Ba4O3Cl2 (P-62m)
functional: r2SCAN+rVV10
crystallographic density D_x: 5.25 g/cm^3
E_compound − E_competing phases: 189 meV/atom
cohesive energy E_c: 4.96 eV per atom

BiCuSe2 (Pnma, no. 62)
functional: r2SCAN+rVV10
crystallographic density D_x: 7.28 g/cm^3
E_compound − E_competing phases: 26 meV/atom
cohesive energy E_c: 3.33 eV per atom